Calculated properties

Ni5ZnTe (space group P4/mmm) by r²SCAN (remark: metallic, and in good metals electrons carry most of the heat) -> B/G 2.56, longitudinal speed of sound 5.24 km/s, shear wave velocity 2.66 km/s, mean sound velocity v$_{m}$ 2.98 km/s, Debye temperature θ$_{D}$ 378 K, minimal lattice thermal conductivity (k$_{min}$) 1.1 W/m·K
C$_{13}$H$_{15}$O$_{4}$P (space group P2$_{1}$) by r2SCAN+rVV10 -> B/G 2.53, longitudinal speed of sound 3.90 km/s, shear wave velocity 1.98 km/s, mean sound velocity v$_{m}$ 2.22 km/s, Debye temperature θ$_{D}$ 318 K, minimal lattice thermal conductivity (k$_{min}$) 1.0 W/m·K
Hf2VAl3 (space group R-3m) by r²SCAN (remark: metallic, and in good metals electrons carry most of the heat) -> B/G 1.24, longitudinal speed of sound 5.84 km/s, shear wave velocity 3.64 km/s, mean sound velocity v$_{m}$ 4.01 km/s, Debye temperature θ$_{D}$ 462 K, minimal lattice thermal conductivity (k$_{min}$) 1.1 W/m·K
chromium titanium aluminum carbide (TiCr$_{2}$AlC$_{2}$) (space group P6$_{3}$/mmc) by r²SCAN (remark: metallic, and in good metals electrons carry most of the heat) -> B/G 1.23, longitudinal speed of sound 8.31 km/s, shear wave velocity 5.19 km/s, mean sound velocity v$_{m}$ 5.72 km/s, Debye temperature θ$_{D}$ 762 K, minimal lattice thermal conductivity (k$_{min}$) 2.1 W/m·K